Computed values

Task: estimate the r2SCAN+D3(BJ) result for Bi2Ge3O9 (P63/m) (-1.2% biaxial strain in the (11-20) plane).
Answer: electron effective mass m* 0.94 m_0

Q: What does r²SCAN give for the yttrium bismuth oxide YBiO4 (I41/amd) (on the lattice of YVO4)?
A: The electron effective mass m* is 0.28 m_0.

Q: What does TASK give for Ag2CdSiS2Se2 (C2) (+1.6% biaxial strain in the (001) plane)?
A: The electron effective mass m* is 0.22 m_0.

Q: What does rev-vdW-DF2 give for SiI3At (Pmn21)?
A: The electron effective mass m* is 1.33 m_0.

Q: What does HSE06+D3 give for C6H6S6 (P21/c) (+1.6% uniaxial strain along [010])?
A: The electron effective mass m* is 1.55 m_0.

Q: What does TASK give for the magnesium titanium nitride MgTiN2 (P3m1) (remark: doubtful)?
A: The electron effective mass m* is 1.37 m_0.

Task: estimate the r²SCAN result for the indium aluminum phosphide InAl5P6 (C222) (-0.75% biaxial strain in the (001) plane).
Answer: electron effective mass m* 0.34 m_0

Q: What does rVV10 give for C7H8S (P21)?
A: The electron effective mass m* is 1.37 m_0.